DFT results

formula	symmetry	case	functional	remark	result
aminated (001) surface of monoclinic HfO2 with 3.8 bridging NH2 and 3.8 bridging OH groups per nm²	-	C atom (in C4F5; bonded to 2 C and F) of reacted hexafluorobutadiene (split into C4F5 (on O) and F (on Hf)), surface concentration Γ = 0.95 nm⁻²	r²SCAN ΔSCF on r²SCAN+rVV10 geometries	its lab check passed, but had no case like this; the surface is metastable, as it has a lower form; other products may be lower	core-level C 1s binding energy (from the vacuum level of the adsorbate-free surface, calibrated to one measured line) 291.83 eV
FeCl2(10-14)	-	top Fe atom (originally bonded to 5 Cl) carrying 1 hfac (the surface has 1 Cl fewer), 1.50 nm² cell	r²SCAN+rVV10	-	Bader charge of the Fe atom 1.44 e; total Bader charge of the ligands -0.83 e; outward displacement of the Fe atom 0.44 Å; length of the Fe atom's shortest bond to the surface 2.46 Å; number of the Fe atom's remaining bonds to the surface 4
SiH2I2 adsorbed on Si0.5Ge0.5(100)-(2×1), with one Cl on each dimer atom	-	coverage 0.82 per nm², intact	r²SCAN+rVV10	one random arrangement of the alloy; at best metastable, as a reacted form is lower in r2SCAN+rVV10	deformation energy of the surface 0.00 eV; deformation energy of the adsorbate 0.00 eV; interaction energy of the deformed adsorbate and surface -0.33 eV; nonlocal dispersion term of the adsorption energy -0.24 eV; zero-point energy change on adsorption 0.01 eV; highest harmonic wavenumber of the adsorbate 2264 cm-1
HI adsorbed on Ir(111) already carrying 13.6 F adatoms per square nanometre	-	periodic surface cell of 1.03 square nanometres	RPBE//rev-vdW-DF2	the same calculation in rev-vdW-DF2 missed its lab check on clean surfaces; an adsorbed state may be short-lived	adsorption energy (negative if bound) -0.55 eV
amorphous Si2N2O surface with 1.7 NH2/nm², 3.4 OH/nm² and 3.4 NH/nm²	-	etch step (*O)2Si(OH)2 + H2O(g) → (*O)Si(OH)3 + *OH (H2O breaking the Si-O back bond, with a neighbouring group of the surface as the proton's relay; once the site has reacted with 1 H2O), at the Si atom initially coordinated to four O atoms at 1.60, 1.63, 1.63 and 1.63 Å, breaking the 1.63 Å bond, 1.18 nm² supercell	HSE06-D3(BJ)//r²SCAN+rVV10	one patch of a glass that a learned potential made; one site of one small amorphous model; the surface is metastable, as it has a lower form	calculated gap of the thin slab with its surface states (before the step) 5.28 eV; highest occupied level of the slab (before the step, relative to vacuum) -6.56 eV; lowest unoccupied level of the slab (before the step, relative to vacuum) -1.28 eV
V_N near the Si3N4/Si(111) interface	-	d = 5.4 Å from interface 1 into a-Si3N4, local coordination 3 × Si	TASK	one site in one model; one charge is only metastable; the same calculation in HSE06 missed its lab check	transition level above valence band of Si (+1/0) 1.17 eV
an O vacancy near the interface of SiO2 on 4H-SiC(1-100)	-	1.3 Å into the amorphous SiO2 from interface 1, at a site bonded to 2 Si	HSE06 hybrid DFT	one site in one model; one charge is only metastable; not converged with the cell's size; this method missed its lab check; includes rebonding	vertical level above valence band of 4H-SiC (charge +1 to 0) 2.75 eV; relaxation energy after the vertical transition (charge +1 to 0) 3.86 eV; mass-weighted displacement ΔQ between the charge states (+1/0) 10.8 amu^½ Å
RhAl (rhodium aluminide)	Pm-3m, cubic	Pt_Rh	RPBE on r²SCAN geometries	not checked against measurements	solution energy (against bulk Pt and bulk Rh) 0.50 eV
Ga2S2Se monolayer, α-In2Se3 structure, sulfur-gallium-sulfur-gallium-selenium from the bottom	-	polar phase with the 4-coordinated metal on the bottom, coherent switching at fixed cell from the state with the 4-fold metal below and 6-fold above, s: path length over all atoms	r²SCAN+rVV10	not checked against measurements	energy relative to the start at s = 0.35 Å 6.7 meV per 5-atom cell; energy relative to the start at s = 0.67 Å 19.7 meV per 5-atom cell; energy relative to the start at s = 0.99 Å 36.5 meV per 5-atom cell; energy relative to the start at s = 1.31 Å 51.6 meV per 5-atom cell; energy relative to the start at s = 1.72 Å 66.3 meV per 5-atom cell; energy relative to the start at s = 2.07 Å 74.9 meV per 5-atom cell
amorphous InGaZnO4 with 6.9 OH/nm²	-	band of the O-H stretch of weakly hydrogen-bonded OH bonded to two Zn (one mode per cell) at the reacting site before the step O-HfCl3* + H2O → O-HfCl2(OH)* + HCl (earlier: HfCl4 binds at O-H and loses Cl as HCl), slab model with a cell area of 1.2 nm²	r²SCAN+rVV10	such values missed their lab check in r2SCAN+rVV10; one small patch, and a learned potential made the glass; other bonds also changed, which the equation doesn't show; rough for a hydrogen-bonded group	anharmonic wavenumber (Morse estimate) 3536 cm-1
BN (boron nitride)	P63mc, hexagonal	wurtzite, uniaxial tension along [10-10], all other stress components relaxed	r2SCAN meta-GGA	on a coarse k-mesh that may miss the band edges	band gap (at r2SCAN's highest stress) 5.46 eV
the reaction Cu(iPr-amd)* + H* → Cu* + HiPr-amd* on Al-terminated θ-CuAl2(001) precovered with 16.4 H per nm²	-	1.83 nm² cell, HiPr-amd: N,N'-diisopropylacetamidine, iPr-amd: N,N'-diisopropylacetamidinate	r²SCAN+rVV10//rev-vdW-DF2	the same calculation in rev-vdW-DF2 missed its lab check on clean surfaces' barriers; the barrier may be too high, as the path starts above the reactants' lowest state; the surface itself rearranges; the layer rearranges into a higher form than its reference, and a lower one may exist; may include a further rebuilding of the surface; the clean surface's value is doubtful; the barrier may be too low, as DFT didn't follow the whole path; the clean surface's cell may differ in width	energy of the transition state less that on the clean surface, both relative to the gas 0.65 eV
initially bare anatase TiO2(001), after replacing 5.5 O per nm² by S	-	reaction O(surface) + H2S(g) → S(surface) + H2O(g), 1.28 nm² cell	rev-vdW-DF2//r²SCAN+rVV10	not checked against measurements; the starting surface has a lower form	mean reaction energy (from 3.1 per nm² up to this coverage) 0.07 eV
amorphous In-Ga-Zn-O (In:Ga:Zn = 1:4:1)	-	O atom (bonded to 3 Ga; to 1 In and 3 Ga without the defect; 2.95 Å from the defect) at an O vacancy (charge +2; the missing O was bonded to 2 Ga and 1 Zn; nearest metals Ga at 2.3 Å, Zn at 2.4 Å, Ga at 2.6 Å, Ga at 3.5 Å and Ga at 3.6 Å)	LAK on r²SCAN geometries	such values missed their lab check; a learned potential made the glass	quadrupole coupling C_Q of ¹⁷O 4.42 MHz
amorphous In-Ga-Zn oxide (In:Ga:Zn = 1:1:4)	-	O atom (bonded to 4 Zn at 1.93 to 2.01 Å), defect-free, quenched sample 5	r2SCAN meta-GGA	such values missed their lab check; a learned potential made the glass	quadrupole coupling C_Q of ¹⁷O 2.82 MHz; field-gradient asymmetry η 0.36
amorphous In-Ga-Zn oxide (In:Ga:Zn = 5:1:6)	-	hydroxyl's O at interstitial H (charge -1; with two electrons trapped on metals)	r2SCAN meta-GGA	such values missed their lab check; a learned potential made the glass; most sites may ionize in a larger cell; some sites aren't minima in HSE06; most sites include a lasting rearrangement of the glass; most sites are probably less stable than at charge +1	size of the quadrupole coupling C_Q of ¹⁷O (mean over the 8 sites where it's bonded to 1 In and 1 Zn) 5.92 MHz; size of the quadrupole coupling C_Q of ¹⁷O (mean over the 7 sites where it's bonded to 1 In and 2 Zn) 5.39 MHz
galena (PbS)	Fm-3m	Ag on Pb's site	DD-RSH-CAM	-	distance from the Ag atom to its nearest neighbour, S (charge -1) 2.64 Å; displacement of the Ag atom from the lattice site (charge -1) 0.63 Å
vitreous Al3O3N	-	reaction Al-O + NH3 → Al-NH2 + H-O of one molecule with one Al-O bond, one site selected as typical, initial bond length 1.98 Å, attacked Al linked to 3 O and 2 N, leaving-group O to 3 Al at 88° and 123° to the bond being broken	r²SCAN+rVV10	barely checked against measurements; a learned potential made the glass; other bonds change too; probably about 0.2 eV too low, to judge by coupled cluster on molecules; the search is unsure in glasses with a metal; next to no barrier is left with zero-point energy	activation barrier (from the molecule's lowest state beside the bond) 0.05 eV
4H-silicon carbide	-	(P_Si–Mg_Si) defect complex, ground-state configuration in each charge state	HSE06 hybrid DFT	not checked against measurements	change in formation energy at a hydrostatic volume change of -1.5% (charge +1, Fermi level at the valence band top) 102 meV; change in formation energy at a hydrostatic volume change of +1.5% (charge +1, Fermi level at the valence band top) -103 meV; change in formation energy at -2% biaxial strain in the (001) plane (charge +1, Fermi level at the valence band top) 304 meV; change in formation energy at +2% biaxial strain in the (001) plane (charge +1, Fermi level at the valence band top) -254 meV; change in formation energy at -1% strain under uniaxial stress along [100] in the most favourable orientation (charge +1, Fermi level at the valence band top) 85 meV; change in formation energy at +1% strain under uniaxial stress along [100] in the most favourable orientation (charge +1, Fermi level at the valence band top) -69 meV
acid hydrolysis of the Si-C bond of Si(OH)3-C6H5 by H3O⁺ in water (cluster model of an as-deposited or plasma-treated low-k film)	-	1 M etchant, +3 explicit H2O, direct reaction, no adduct formed	LC-ωPBE-D3(BJ)/SMD//B3LYP-D4	this method missed its lab check; probably too high, as the hydronium must stay beside the bond	Gibbs energy barrier at 25 °C (largest rise from the reactants or any minimum reached first) 134.1 kJ/mol; log10 of the Eyring rate per bond in s⁻¹ (25 °C, 1 mol/L of etchant) -10.7
HfH(cyclo[CCHCHCHCH])CpCl adsorbed on Hf/N-terminated HfN(100)	-	-	rev-vdW-DF2	-	net Bader charge on the adsorbate -1.26 e; work function change on adsorption (one adsorbate per 1.54 nm²) 0.42 eV; highest harmonic wavenumber of the adsorbate 3155 cm-1
β-Ga2O3	C2/m	W on Ga's site, charge 0, spin 3/2, on the Ga site with 6 O at a mean 2.00 Å, about Cs symmetry	r²SCAN on HSE06 geometries	-	net spin on all the Ga atoms 0.13 electrons; net spin on all the O atoms 0.65 electrons; net spin on all the W atoms 2.23 electrons
beta-Si3N4	P63/m	P on Si's site next to Ti on Si's site, charge 0, spin 1/2, about C1 symmetry, nucleus: Si with 4 N at 1.73 to 1.74 Å, 4.59 Å from the atom with the most spin	r²SCAN on HSE06 geometries	the isotropic part lacks core polarization	isotropic ²⁹Si hyperfine coupling a -15.5 MHz; axial ²⁹Si hyperfine coupling b (A∥ = a + 2b) -0.98 MHz
step N2H4* → NH2NH* + H* on p-cymene-precovered Ru(10-15) (0.6 p-cymene/nm²)	-	1.69 nm² cell, cymene: p-cymene	rev-vdW-DF2	this method missed its lab check on clean surfaces' barriers; the search may have missed a lower arrangement of the layer; the clean surface's cell may differ in width	energy of the transition state less that on the clean surface, both relative to the gas 0.07 eV